According to mTASK, the (101) facet of tetragonal Hf4Ru5Sn (P4/mmm) (9.5 Å thin film) has a mean density of states in a window of roughly ±0.2 eV centred on EF of 0.319 states/eV per atom.
According to DFT (PBEsol), triclinic Ir2MnNi6 (P-1) (remark: not the ground state) has a mean density of states in a window of roughly ±0.2 eV centred on EF of 1.569 states/eV per atom, a spin polarisation in the vicinity of the Fermi level of 9.17 % and a maximum local spin moment of 2.596 μB.
According to r2SCAN meta-GGA, the (100) facet of tetragonal O4Sr2Ta (I4/mmm) (10.0 Å thin film) has a mean density of states in a window of roughly ±0.2 eV centred on EF of 0.342 states/eV per atom.
At the HSE12s+SOC level, the (110) facet of tetragonal GaInIr2 (P4/mmm) (8.4 Å thin film) shows a mean density of states in a window of roughly ±0.2 eV centred on EF of 0.476 states/eV per atom.
According to r2SCAN+SOC, the (10-10) facet of hexagonal AuIn (P63/mmc) (7.4 Å thin film) (remark: doubtful) has a mean density of states in a window of roughly ±0.2 eV centred on EF of 0.443 states/eV per atom.
At the rMS-RPBEl level, the (110) facet of tetragonal Hf4MoPd (P4/mmm) (9.4 Å thin film) shows a mean density of states in a window of roughly ±0.2 eV centred on EF of 1.171 states/eV per atom.
At the rMS-RPBEl level, the (11-20) facet of hexagonal MoAs (molybdenum monoarsenide) (P-6m2) (5.0 Å thin film) shows a mean density of states in a window of roughly ±0.2 eV centred on EF of 0.428 states/eV per atom.
At the r2SCAN meta-GGA level, the (101) surface of Nb2Pt (I4/mcm) (8.0 Å film) shows a mean density of states in a window of roughly ±0.2 eV centred on EF of 0.905 states/eV per atom.